Relaxed structures from a DFT study of Sb in place of one Ni atom 4.3 Å below the Al-terminated NiAl(100) surface

They can include metastable forms, forms that only their symmetry keeps from distorting, and reference structures, such as a clean host or a free molecule. Many lattices were held, and may come from another functional. Learned potentials proposed many of the starting structures, and made any amorphous part.

A slab (40 Al, 31 Ni and 1 Sb atoms), relaxed in rev-vdW-DF2 with the first 24 atoms held:
72
Lattice="8.1419 0 0 0 8.1419 0 0 0 25" pbc="T T F"
Al 2.035 0 5.5
Al 6.106 0 5.5
Al 0 2.035 5.5
Al 4.071 2.035 5.5
Al 2.035 4.071 5.5
Al 6.106 4.071 5.5
Al 0 6.106 5.5
Al 4.071 6.106 5.5
Ni 0 0 6.939
Ni 4.071 0 6.939
Ni 2.035 2.035 6.939
Ni 6.106 2.035 6.939
Ni 0 4.071 6.939
Ni 4.071 4.071 6.939
Ni 2.035 6.106 6.939
Ni 6.106 6.106 6.939
Al 2.035 0 8.379
Al 6.106 0 8.379
Al 0 2.035 8.379
Al 4.071 2.035 8.379
Al 2.035 4.071 8.379
Al 6.106 4.071 8.379
Al 0 6.106 8.379
Al 4.071 6.106 8.379
Ni 0 0 9.82
Ni 2.037 2.034 9.841
Ni 6.106 2.034 9.841
Ni 0 4.071 9.831
Ni 4.071 4.071 9.82
Ni 2.037 6.107 9.841
Ni 6.106 6.107 9.841
Ni 4.071 0 9.851
Al 2.027 -0.001 11.263
Al 6.116 0 11.263
Al 0 2.029 11.251
Al 4.071 2.044 11.263
Al 2.042 4.071 11.251
Al 6.101 4.071 11.251
Al 0.001 6.112 11.251
Al 4.072 6.097 11.263
Ni 4.071 0 12.634
Ni 0.001 -0.001 12.686
Ni 2.013 2.057 12.693
Ni 6.129 2.057 12.693
Ni 0.001 4.07 12.661
Ni 4.072 4.071 12.686
Ni 2.014 6.083 12.693
Ni 6.13 6.083 12.693
Al 4.072 2.055 14.098
Al 4.073 6.086 14.099
Al 2.017 8.141 14.098
Al 6.128 8.141 14.099
Al 0 2.066 14.157
Al 2.005 4.07 14.158
Al 6.139 4.07 14.157
Al 0.001 6.074 14.157
Ni 4.071 -0.001 15.438
Ni 2.059 2.012 15.588
Ni 6.085 2.013 15.589
Ni 2.058 6.127 15.589
Ni 6.086 6.127 15.591
Ni 4.073 4.071 15.715
Ni 0 8.14 15.717
Al 0.002 2.079 16.913
Al 1.995 4.07 16.914
Al 6.15 4.07 16.917
Al 0.002 6.063 16.916
Al 2.1 0 16.973
Al 6.043 0 16.975
Al 4.072 1.97 16.974
Al 4.071 6.171 16.974
Sb 0.005 4.068 18.857

A slab (40 Al, 31 Ni and 1 Sb atoms), relaxed in rev-vdW-DF2 with the first 24 atoms held:
72
Lattice="8.1419 0 0 0 8.1419 0 0 0 25" pbc="T T F"
Al 2.035 0 5.5
Al 6.106 0 5.5
Al 0 2.035 5.5
Al 4.071 2.035 5.5
Al 2.035 4.071 5.5
Al 6.106 4.071 5.5
Al 0 6.106 5.5
Al 4.071 6.106 5.5
Ni 0 0 6.939
Ni 4.071 0 6.939
Ni 2.035 2.035 6.939
Ni 6.106 2.035 6.939
Ni 0 4.071 6.939
Ni 4.071 4.071 6.939
Ni 2.035 6.106 6.939
Ni 6.106 6.106 6.939
Al 2.035 0 8.379
Al 6.106 0 8.379
Al 0 2.035 8.379
Al 4.071 2.035 8.379
Al 2.035 4.071 8.379
Al 6.106 4.071 8.379
Al 0 6.106 8.379
Al 4.071 6.106 8.379
Ni 0 0 9.786
Ni 4.071 0 9.803
Ni 0 4.071 9.803
Ni 2.036 2.036 9.861
Ni 6.105 2.036 9.861
Ni 4.071 4.071 9.886
Ni 2.036 6.106 9.862
Ni 6.105 6.105 9.862
Al 2.132 0 11.209
Al 6.01 0 11.209
Al 0 2.131 11.209
Al -0.001 6.01 11.209
Al 4.071 2.046 11.325
Al 2.045 4.071 11.325
Al 6.095 4.071 11.325
Al 4.07 6.096 11.326
Ni 4.071 0 12.726
Ni -0.001 4.07 12.726
Ni 2.019 2.019 12.81
Ni 6.123 2.019 12.809
Ni 4.07 4.071 12.758
Ni 2.018 6.124 12.81
Ni 6.122 6.123 12.81
Sb 0.001 0 12.944
Al 4.072 2.059 14.256
Al 2.058 4.071 14.255
Al 6.082 4.07 14.256
Al 4.07 6.084 14.255
Al 2.314 0.002 14.446
Al 5.828 0 14.446
Al 0 2.313 14.446
Al 8.139 5.827 14.445
Ni 0.001 8.14 15.518
Ni 4.069 4.073 15.673
Ni 2.044 2.045 15.797
Ni 6.099 2.043 15.797
Ni 2.041 6.1 15.792
Ni 6.096 6.097 15.796
Ni 4.072 0.004 16.166
Ni 8.138 4.069 16.166
Al 1.923 0 17.231
Al 0 1.921 17.231
Al 4.071 2.114 17.205
Al 2.108 4.074 17.202
Al 6.028 4.071 17.205
Al 4.068 6.033 17.201
Al 8.141 6.219 17.23
Al 6.22 8.14 17.231
